Computed values

With r2SCAN, we obtain for hexagonal Ti3Mo2Si3B (P6_3/mcm, no. 193) a theoretical band gap E_g of 0.00 eV.
With r2SCAN, we obtain for K2NaScF6 (I4/m) a theoretical band gap E_g of 7.91 eV.
With HSE06, we obtain for YSCl (Pmmn) a theoretical band gap E_g of 3.91 eV.
Calculations on tetragonal Ho2Ge2O7 with HSE06 (remark: 4f levels left out) yield a theoretical band gap E_g of 5.78 eV.
With HSE06, we obtain for orthorhombic Cs2S2 (Immm, no. 71) a theoretical band gap E_g of 2.70 eV.
With HSE06, we obtain for monoclinic GaAlV2O8 (Cm, no. 8) a theoretical band gap E_g of 3.76 eV.
Calculations on orthorhombic Lu2NiSn6 (Cmmm, no. 65) (ISPIN = 1) with r2SCAN+rVV10 yield a theoretical band gap E_g of 0.00 eV.
With r2SCAN, we obtain for γ-TiAl (P4/mmm) a theoretical band gap E_g of 0.00 eV. In experiments on TiAl (phase not stated), the band gap is 0 eV (metallic, no gap).